HSE06 gives interstitial hydrogen in ordered Hf0.5Zr0.5O2 in Pc (ordered alloy, ground-state structure in each charge state) (remark: not checked against measurements) a relaxation volume for q = +1, EF at the VBM of 1.9 Å^3, an Ω_rel for q = +1 with EF at the conduction-band minimum of 3.6 Å^3, a change in formation energy per unit tensile biaxial strain in the (001) plane for charge state +1 with the Fermi level at the valence band maximum of -28 meV/% and a first derivative of the defect formation energy with respect to tensile strain, [100] uniaxial stress, q = +1, Fermi level pinned at the top of the valence band of -34 meV/%.
PBEsol predicts that a single adsorbed Ru atom on Ru(0001) surface-alloyed with Pb to 25% of the top layer (remark: not checked against measurements; the adatom is metastable, as it's lower once it enters or rearranges the surface; the added element's arrangement is assumed) has a surface migration energy by the hopping mechanism, easiest direction of 1.149 eV and an activation barrier for atomic exchange between the adatom and the surface layer of 1.393 eV.
CCSD(T)//ωB97X-D3(BJ) predicts that the gas-phase dissociative ionization e⁻ + Si(OEt)2 → Si(OEt)⁺ + OEt + 2 e⁻ (remark: not checked against measurements; a structure keeps a stray imaginary mode) has a thermodynamic threshold energy at 0 K of 10.91 eV.
r2SCAN predicts that the 14 non-hydroxyl O atoms (those within 4 Å of the defect) at interstitial H (charge +1; as a hydroxyl; nearest metals Ga at 2.5 Å, Ga at 2.6 Å, Ga at 2.6 Å, In at 2.8 Å and In at 2.9 Å) in amorphous indium-gallium oxide (2:1 In:Ga) (remark: not checked against measurements; a learned potential made the glass; without the cell's charged background, about 0.2 eV higher per unit of positive charge) has an average initial-state O 1s core-level binding energy shift relative to the same atoms in the defect-free structure of -0.04 eV.
r2SCAN on HSE06 geometries gives a defect pair of a substitutional germanium dopant and interstitial nitrogen in c-Si (charge 0, spin 1/2, about Cs symmetry, nucleus: N with 3 Si at 1.73 to 1.77 Å, part of the defect, 1.73 Å from the atom with the most spin) (remark: rough, as it's sensitive to the k-mesh; in a test radical the isotropic part was over 25% off the all-electron value) an a_iso(¹⁴N) of 7.52 MHz and a nitrogen-14 anisotropic hyperfine parameter (A∥ − a)/2 of 0.96 MHz.
PBEsol gives a random distribution of P on the Al sublattice of Al in Fm-3m (concentration of 5.8 per 100 host sites) a r.m.s. atomic displacement √⟨u²⟩ relative to the lattice sites of 0.10 Å and a largest principal strain against the perfect crystal at equal volume (in any cell, uncertain by up to 2 points) of 0.9 %.
DD-RSH-CAM predicts that interstitial nitrogen in Al2MgO4 spinel in Fd-3m (remark: a lower state may be missing; this method missed its lab check on levels) has a luminescence band width at 300 K for capture of an electron by the defect with charge +1 of 1.20 eV.
RPBE//r2SCAN+rVV10 predicts that the reaction Hf* + 4 F* + Hacnac(g) → Hf vacancy + HfF3(acnac)(g) + HF(g) (acnac = 4-iminopent-2-en-2-olate) at a top Hf atom (originally bonded to 6 F) on (100) surface of HfF4 (surface area of 1.52 nm² per cell) (remark: r2SCAN+rVV10 missed its lab check on which materials etch) has an overall reaction energy per atom removed of 0.91 eV.
HSE06 on r2SCAN+rVV10 geometries gives Sc-doped layered hexagonal AlN (12.5% of cation sites, layers held flat) (zero stress, one Al42Sc6N48 special quasirandom structure (SQS)) (remark: not checked against measurements) an energy difference from the wurtzite phase, E − E_wurtzite of 153.3 meV per formula unit.
vdW-DF2 predicts that Ga2Cl6 adsorbate on the clean (111) surface of copper (coverage 1.14 per nm², reacted: split into Ga2Cl3 (on Cu) and 3 × Cl (on Cu), 4 Ga-Cl bonds opened) (remark: the same calculation in r2SCAN+rVV10 missed its lab check; other products may be lower) has an adsorption energy of the reacted state relative to the gas-phase molecule (negative if exothermic) of -1.90 eV.
r2SCAN+rVV10//rev-vdW-DF2 gives solid Hf2(NMe2)8 (molecular solid, C2/c, 2 f.u. per primitive cell) (remark: the same calculation in rev-vdW-DF2 missed its lab check on differences between like compounds; melting and decomposition are ignored; a very soft mode may overstate the entropy and pressure) a decimal logarithm of the saturated vapour pressure in Pa at -50 °C of -5.7, a decimal logarithm of the saturated vapour pressure in Pa at 0 °C of -0.9, a decimal logarithm of the saturated vapour pressure in Pa at 25 °C of 0.9, a decimal logarithm of the saturated vapour pressure in Pa at 50 °C of 2.4 and a sublimation point at 1 Torr of 319 K.
r2SCAN+rVV10 predicts that the band of the Si-O stretch of OH bonded to Si (mixed with the motion of the slab's own bonds; bend of OH bonded to Si; one mode per cell) at the reacting site after the step O-H* + Si2Cl6 → O-Si(SiCl3)Cl2* + HCl (SiCl3 = trichlorosilyl) on amorphous SiO2 with a surface OH density of 4.1 nm⁻² (in-plane cell area of 1.5 nm²) (remark: not checked against measurements; one small patch, and a learned potential made the glass; the product may have lower forms; less sure, as it couples to atoms that were held) has an integrated IR absorption intensity per cell, polarised along the surface normal of 3.0 km/mol.